{"formula": "Pb3SnRu2O9", "sg": "P4/mmm, tetragonal", "case": "+1% biaxial strain in the (110) plane", "xc": "PBEsol", "largest single-site spin moment (m_max) [μB]": 1.236, "energy relative to the unstrained structure [meV per atom]": 2.122, "⟨σ∥⟩ (tension positive) [GPa]": 2.744}